SnLa3O2 in I4/mmm, #139, hydrogen incorporated on the oxygen sublattice, sublattice concentration 1/10
functional: HSE06
substitutional energy: 5.34 eV

Mo5Ti5Ge3Si3 in Cm, #8, neutral titanium on the molybdenum site (4-fold site), 32-atom supercell
functional: r2SCAN
average outward displacement of the defect's nearest neighbors: -0.001 Å
maximum atomic displacement in the host lattice: 0.039 Å

NiLa5Te2 in Pbam, #55, (0 1 0) facet, d_slab = 6.3 Å
functional: PBEsol
DOS near E_F (about ±0.2 eV): 1.196 states/eV per atom

BiAgPd6 in P4/mmm, #123
functional: r2SCAN+SOC
DOS near E_F (about ±0.4 eV): 0.733 states/eV per atom

PtTi in P4/mmm, #123, (1 1 0) facet, d_slab = 9.8 Å
functional: PBEsol
DOS near E_F (about ±0.2 eV): 1.370 states/eV per atom

ZrGa2-type Al2Ti, silver incorporated on the titanium sublattice, 12.5% Ag doping
functional: r2SCAN
DOS near E_F (about ±0.4 eV): 0.432 states/eV per atom

AgRbS3, thin film exposing the (001) face, approximately 10 Å thick, indexed in the ordered unit cell, with O on the outermost S sites
functional: r2SCAN
calculated E_gap: 1.34 eV

Pt6Hf4CdMg3 in Pm, #6
functional: r2SCAN
V/N: 18.7 A^3/atom

GeSi2 in P63/mmc, #194, antimony incorporated on the germanium sublattice, sublattice concentration 1/12
functional: PBEsol
substitutional energy: 0.88 eV

CdSbAsO5 in P-1, #2
functional: HSE06
calculated E_gap: 3.69 eV

YHBr2 in R3m, #160, neutral hydrogen vacancy, 28-atom supercell
functional: LDA
cell spin magnetic moment: 1.001 Bohr magnetons
largest single-site spin moment (m_max): 0.177 Bohr magnetons

CsPtF6, (11-20) film, about 8 Å thick (on the ordered crystal's own axes), with Cl for the outermost F
functional: HSE06
DOS near E_F (about ±0.2 eV): 0.481 states/eV per atom

GaIn2Sb3 in P3m1, #156, mercury incorporated on the gallium sublattice (site 1 of 2), sublattice concentration 1/8
functional: HSE06
calculated occupied-unoccupied gap: 0.000 eV

Zn6Mg2CaSr7 in Fmm2, #42
functional: r2SCAN
V/N: 30.3 A^3/atom

VNiO4 in C2/m, #12, (0 0 1) facet, d_slab = 6.0 Å
functional: r2SCAN+rVV10
ionization potential: 7.05 eV

Al2CoIr in P4/mmm, #123, (1 1 0) facet, d_slab = 4.1 Å
functional: HSE06
DOS near E_F (about ±0.2 eV): 0.333 states/eV per atom
spin polarisation of the electronic states near the Fermi level: 6.43 %
largest single-site spin moment (m_max): 1.799 Bohr magnetons

Pt5P2 in C2/c
functional: r2SCAN
cell parameter a: 10.87 Å
lattice parameter b: 5.411 Å
cell length c: 7.467 Å
conventional unit-cell parameter β: 99.66 degrees

AgLa3O6 in P2/m, #10
functional: PBEsol
remark: without LO-TO splitting
highest phonon wavenumber at q = 0 (without LO–TO splitting): 603 cm^-1

Al5Cu3Ir2 in C2/m, #12, zinc incorporated on the copper sublattice (10-fold site), sublattice concentration 1/12
functional: LDA
DOS near E_F (about ±0.4 eV): 0.314 states/eV per atom

C15 NbCo2 in Fd-3m, Mg substituting for Nb, 1 in 8
functional: AM05
DOS near E_F (about ±0.4 eV): 1.591 states/eV per atom
spin polarisation of the electronic states near the Fermi level: -13.49 %
cell spin magnetic moment: 7.434 Bohr magnetons
largest single-site spin moment (m_max): 0.536 Bohr magnetons

RhYMg in P-62m, #189, (10-10) facet, d_slab = 12.5 Å
functional: r2SCAN
E_surf: 1.22 J/m^2

AgCuHf2Ge4 in P-4m2, #115
functional: PBEsol
V/N: 16.6 A^3/atom

Au3Y2La3 in Immm, #71
functional: PET-OMAD-S (machine-learned potential)
softest optical mode frequency at q = 0 (negative if unstable): -26.70 cm^-1

ZnSc3O in P63/m, #176, fluorine incorporated on the oxygen sublattice, sublattice concentration 1/6
functional: PBEsol
substitutional energy: 1.68 eV